Computed values

rutile SnO2 [P42/mnm], Y on Sn's site, in its lowest form at each charge
functional: HSE06
remark: the supercell may bias an open shell's anisotropy; not checked against measurements
lowest principal value of the elastic dipole (positive if it expands the crystal) (charge 0): 12.1 eV
middle principal value of the elastic dipole (positive if it expands the crystal) (charge 0): 14.1 eV
highest principal value of the elastic dipole (positive if it expands the crystal) (charge 0): 17.2 eV

interstitial F at the Σ5 (310)[001] symmetric tilt grain boundary in fluorite CoSi2, 1.12 solute atoms per nm²
functional: LAK + Landauer transport
remark: the same calculation in r2SCAN missed its lab check on pure metals' clean boundaries; a lower structure may exist; may not be converged
specific resistance added to the clean boundary's: 0.78 fΩ m²
specific resistance: 3.25 fΩ m²
mean electron reflection probability: 71.9 %
Landauer conductance per area: 0.2212 ×10¹⁵ S/m²

the transition state for diffusion of H into the Al/Sc-terminated Al3Sc(111) surface, 1.1 H atoms/nm², between its most stable site on the surface and that up to 2.15 Å deep
functional: rev-vdW-DF2
height of H above the clean surface's top atoms: -1.12 Å
distance from H to the nearest Al: 1.86 Å
distance from H to the nearest Sc: 2.03 Å
Bader charge of H: -0.93 e

interstitial H atom in a stack of orthorhombic Hf0.5Zr0.5O2 sandwiched between W(001) electrodes, 3.0 Å inside the electrode from interface 1, 7.5×10¹³ per cm²
functional: LAK
remark: one site in one model
Bader charge of the H atom: -0.66 e

decomposition of adsorbed CNH to adsorbed NH and adsorbed atomic carbon on the Cu(111) surface
functional: optB88-vdW//rev-vdW-DF2
remark: not checked against measurements
reaction energy (each species adsorbed separately): 1.94 eV

wurtzite-structure GaN containing 12.5 at.% magnesium and 12.5 at.% hafnium relative to total cations, stress-free, one quasi-random Ga36Mg6Hf6N48 cell, uniform polarization reversal through the layered hexagonal structure
functional: LDA
remark: not checked against measurements
switching barrier: 266.8 meV per formula unit
energy of the reversed state relative to the start, with the dopants left in place: -2.7 meV per formula unit
spontaneous polarization (half the charge switched along c): 125.3 μC/cm²

freestanding (100)-oriented tetragonal ZrO2 (P42/nmc) thin film with a thickness of 8 cation layers, indexed on a 3.6 × 3.6 × 5.2 Å cell, with 3 × (O replaced by 2 F) on each face per 37 Å² cell
functional: r2SCAN+rVV10
remark: not checked against measurements; it may have no barrier to the lower form; only metastable
mean bond length of F bound to 1 cation (at the face with the lower vacuum level): 1.88 Å
mean Bader charge of F bound to 1 cation (at the face with the lower vacuum level): -0.65 e
mean bond length of F bound to 2 cations (at the face with the lower vacuum level): 2.16 Å
mean Bader charge of F bound to 2 cations (at the face with the lower vacuum level): -0.76 e
mean bond length of F bound to 3 cations (at the face with the lower vacuum level): 2.32 Å
mean Bader charge of F bound to 3 cations (at the face with the lower vacuum level): -0.77 e

aqueous cleavage of the Sn-O bond of Sn(OH)3-OIn(OH)2(H2O) (a cluster model of an oxide of In, Ga, Zn or Sn, such as IGZO or ITO) by H3PO4, 3 further explicit waters, etchant at 1 mol/L, a path on which the metal first binds the new group
functional: r2SCAN-D4/SMD//B3LYP-D4
remark: this method missed its lab check; the change with temperature is unreliable; the metal has fewer neighbors than in many solids, so may react far more easily than its film; the metal may hold too few waters; ωB97M-V's barriers on metals are below measured ones; forms with a further bridge, which can be much lower, were left out
log10 of the Eyring rate per bond in s⁻¹ (80 °C, 1 mol/L of etchant): 2.7
log10 of the Eyring rate per bond in s⁻¹ (160 °C, 1 mol/L of etchant): 4.6

Cu2O [Pn-3m], Ti on Cu's site
functional: HSE06
remark: this method missed its lab check on levels
zero phonon line (electron capture at charge +2): 1.56 eV
relaxation energy (electron capture at charge +2): 0.34 eV
mean phonon energy (electron capture at charge +2): 47 meV
classical barrier to nonradiative capture (electron capture at charge +2): 1.09 eV
emission peak if radiative (electron capture at charge +2): 1.22 eV
emission width at 300 K (electron capture at charge +2): 0.35 eV

dissociative electron attachment to gas-phase CH2SiH3 yielding SiH3CH⁻ + H, parent molecule: silylmethyl radical
functional: CCSD(T)//ωB97X-D3(BJ)
remark: not checked against measurements
thermochemical threshold energy at 0 K: 3.25 eV

NH2 adsorbed on dried amorphous SiO2, with strained, exposed Si and 1.4 free OH per nm², coverage 0.69 per nm², intact
functional: r2SCAN+rVV10
remark: one small patch, and a learned potential made the glass; the surface is metastable, as it has a lower form
shortest bond from adsorbate N to surface Si: 1.81 Å
largest change in N-H bond length on adsorption: -0.013 Å

P21/c Hf0.5Zr0.5O2 co-doped with 6.25% Y on the cation sublattice and 3.12% F on the anion sublattice, stress-free, one quasi-random Hf15Zr15Y2O62F2 cell
functional: r2SCAN+rVV10
density: 7.773 g/cm³
effective polar phonon frequency: 344 cm-1

initially bare Al(111), after adsorbing 29.0 F per nm², 0.83 nm² cell
functional: r2SCAN+rVV10
remark: a rebuilt layer, which a real surface needn't reach; from a provisional projection
mean ICOHP of the intact back bonds to Al before the modification (lifted surface Al bonded to 6 F of the added atoms): -2.21 eV
mean ICOHP of the intact back bonds to Al after the modification (lifted surface Al bonded to 6 F of the added atoms): -0.69 eV

bare Mo(110), reaction MoCl5 → MoCl4* + Cl* at a full inhibitor layer of p-toluidine (bound by toluidine → C7H8N* + ½ H2; 2.0 per nm²), 1.54 nm² cell
functional: rev-vdW-DF2//r2SCAN+rVV10
remark: not checked against measurements; the inhibitors move aside, over an unknown barrier
reaction energy (from the separated reactants to the adsorbed products): -2.34 eV

gaseous PCl2(NHtBu)⁺, doublet, cation of: (tert-butylamino)dichlorophosphine
functional: ωB97X-D3(BJ)
remark: the ion is at best metastable
Hirshfeld spin population on the tert-butylamido ligand: 0.27

ordered Mg0.5Zn0.5Ag [Fm-3m], r2SCAN structure
functional: HSE06
ballistic conductance per area (across the (001) plane): 0.853 ×10¹⁵ S/m²
ballistic conductance per area (across the (110) plane): 0.838 ×10¹⁵ S/m²
ballistic conductance per area (across the (111) plane): 0.879 ×10¹⁵ S/m²

wurtzite GaN with 16.7% Sc on the cation sublattice, the Sc atoms filling neighboring basal planes in turn, stress-free, Ga40Sc8N48 cell, uniform polarization reversal through the layered hexagonal structure
functional: r2SCAN+rVV10
volume per cation site (at the transition state): 22.71 Å³
c/a ratio (at the transition state): 1.342
calculated band gap (at the transition state): 1.69 eV

wurtzite ZnO alloyed with Be at 25% of the cation sites, (0001) film at +1% biaxial strain, one quasi-random Zn36Be12O48 cell
functional: LDA
remark: the same calculation in HSE06 missed its lab check
calculated band gap (counting any defect levels): 1.69 eV

gas-phase oxidative-addition pathway from Ir(CH2CHCH2)(CO)2 + NH3 to IrH(CH2CHCH2)(NH2)(CO)2
functional: CCSD(T)//ωB97X-D3(BJ)
remark: the same calculation in ωB97M-V missed its lab check on activation energies; its basis overbinds saddles with such heavy atoms, so the barrier is probably too low
activation enthalpy at 298 K (from separated reactants, singlet path): 132.2 kJ/mol

the gas-phase dissociative ionization e⁻ + InHF2 → InF2⁺ + H + 2 e⁻
functional: B2GP-PLYP-D3(BJ)//ωB97X-D3(BJ)
remark: not checked against measurements
thermochemical threshold energy at 0 K: 11.87 eV

amorphous Zn2SiO4, reaction Si-O + HF → Si-F + H-O of one molecule with one Si-O bond, at one 1.64 Å bond picked for a low transition state, with the attacked Si bonded to 4 O, and the leaving O to 1 Si and 2 Zn at angles of 108° and 125° to the bond
functional: PBE0-D3(BJ) on r2SCAN+rVV10 geometries
remark: not checked against measurements; a learned potential made the glass; other bonds change too; the search is unsure in glasses with a metal; the molecule is no longer intact at the start; includes a lasting rearrangement of the glass
energy of the molecule beside the bond before it reacts (relative to the free gas and the empty glass): -0.83 eV

dissociative electron attachment to gas-phase Rh(NH3) giving Rh⁻ + NH3
functional: PBE0-D3(BJ)//ωB97X-D3(BJ)
remark: not checked against measurements; an atom's spin-orbit lowering may be too small
thermochemical threshold energy at 0 K: -0.15 eV

2H-WS2 [P63/mmc], N on S's site next to N on S's site, 2H polytype, at the measured lattice, charge 0, atom: N with 3 W at 2.01 to 2.02 Å, part of the defect
functional: r2SCAN ΔSCF
remark: such values missed their lab check
core-level N 1s binding-energy shift (relative to N on S's site at charge -1): 0.54 eV
initial-state part of the N 1s shift (relative to N on S's site at charge -1): 0.78 eV
final-state (screening) part of the N 1s shift (relative to N on S's site at charge -1): -0.24 eV

ZnO:Ge (P6₃mc) with [Ge] = 5.9×10²⁰ cm⁻³ (1.39% of Zn sites), periodic array of neutral dopants, at the undoped r2SCAN lattice, no spin-orbit coupling
functional: r²SCAN
remark: the same calculation in HSE06 missed its lab check
Fermi level above the valence band edge: 2.365 eV
rise of the absorption edge: 1.270 eV
optical effective mass of the electrons: 0.472 m_e
unscreened plasma energy: 1.85 eV

C6H6 adsorbed on the Ru (10-15) facet
functional: rev-vdW-DF2
remark: this method missed its lab check
adsorption energy (negative if bound): -2.53 eV
formation energy (against CH4(g) and H2(g)): 3.83 eV

In-Ga-Zn oxide (amorphous, 5:1:6 metal atomic ratio), O atom (bonded to 1 In and 3 Zn at 1.94 to 2.05 Å), defect-free, quenched sample 4
functional: HSE06 on r2SCAN geometries
remark: such values missed their lab check; a learned potential made the glass
quadrupole coupling C_Q of ¹⁷O: -3.69 MHz

amorphous HfO2 with 6.7 OH per nm², reaction Hf(OtBu)4 → Hf(OtBu)3* + OtBu* (Hf(OtBu)4 = tetrakis(tert-butoxo)hafnium), 2.39 nm² cell
functional: rev-vdW-DF2//r2SCAN+rVV10
remark: not checked against measurements; one patch of a glass that a learned potential made
reaction energy (from the separated reactants to the adsorbed products, with the surface annealed): -1.23 eV

O–In pair (neutral atoms, isolated), lowest electronic state found, spin-unrestricted
functional: scalar-relativistic r2SCAN
net number of unpaired spins (1.1 Å apart): 1
net number of unpaired spins (1.2 Å apart): 1
net number of unpaired spins (1.3 Å apart): 1
net number of unpaired spins (1.4 Å apart): 1
net number of unpaired spins (1.5 Å apart): 1
net number of unpaired spins (1.6 Å apart): 1

SiO2/Si0.75Ge0.25(110) stack with the Si0.75Ge0.25 coherently strained to silicon, Si atom (bonded to 1 H at 1.65 Å, 3 Si at 2.33 to 2.34 Å and 1 Ge at 2.56 Å; bonded to the added H; 8.5 Å into the Si0.75Ge0.25 from the interface) at interstitial H (charge -1; 8.5 Å into the Si0.75Ge0.25 from the interface) in a stack
functional: HSE06 ΔSCF
remark: atoms' shifts narrowly missed their lab check; one small model of the interface; the frozen core made Si's shifts 12% too large in test molecules
core-level Si 2p binding-energy shift (relative to the mean line inside the Si0.75Ge0.25 without the defect): -0.46 eV

In-Ga-Zn oxide (amorphous, 1:1:4 metal atomic ratio), O atom (bonded to 1 In, 1 Ga and 1 Zn; to 1 In, 1 Ga and 2 Zn without the defect; 2.10 Å from the defect) at an O vacancy holding one H (charge -1; as H on metal; the missing O was bonded to 1 In, 1 Ga and 2 Zn; nearest metals Zn at 1.6 Å, In at 1.6 Å, Zn at 2.1 Å, Zn at 2.4 Å and Ga at 2.9 Å)
functional: LAK on r2SCAN geometries
remark: such values missed their lab check; a learned potential made the glass; it may ionize in a larger cell; metals trap two of the electrons, and in HSE06 such forms are almost never as stable as charge +1
quadrupole coupling C_Q of ¹⁷O: 3.24 MHz

the gas-phase dissociative electron attachment e⁻ + ZrOF2 → ZrF2 + O⁻
functional: ωB97M-V//ωB97X-D3(BJ)
remark: not checked against measurements; a ground state's spin is unsure
thermochemical threshold energy at 0 K: 6.00 eV

In-Ga-Zn oxide (amorphous, 3:1:2 metal atomic ratio), O atom (bonded to 3 In and 1 Zn; 3.38 Å from the defect) at an O vacancy (charge +2; the missing O was bonded to 1 In, 1 Ga and 2 Zn; nearest metals Zn at 2.3 Å, In at 2.7 Å, Zn at 2.7 Å, Ga at 2.9 Å and Ga at 3.3 Å)
functional: LAK on r2SCAN geometries
remark: such values missed their lab check; a learned potential made the glass
quadrupole coupling C_Q of ¹⁷O: 2.77 MHz